First-principles data

chalcopyrite GaAs0.5P0.5, (110) surface plane, Ga2AsP termination above Ga2AsP; r2SCAN meta-GGA; outer atoms move out from slab middle (Ga) -0.43 Å; outer atoms move out from slab middle (P) 0.18 Å; outer atoms move out from slab middle (As) 0.25 Å